DFT results

KRhF6 in R-3, No. 148
functional: HSE06 hybrid DFT
net spin moment: 0.2 Bohr magnetons per atom